OFR2 gives a freestanding sheet of tin gold fluoride (SnAu2F8) (P-1, #2) (1 layer) a CBM depth below vacuum of 7.03 eV.
r2SCAN+SOC gives a neutral germanium vacancy in Cu2HgGeSe2Te2 (Fmm2, #42) (32-atom cell) a density of states within about 0.4 eV of the Fermi energy of 0.448 states/eV per atom.
HSE06 gives a (010) slab of tungsten arsenide (WAs2) (Cmc21, #36) (11.7 Å film) a theoretical band gap of 0.00 eV.
r2SCAN+SOC gives ZrPd2Zn2 (P4/mbm) (remark: doubtful) a density of states within about 0.2 eV of the Fermi energy of 0.601 states/eV per atom.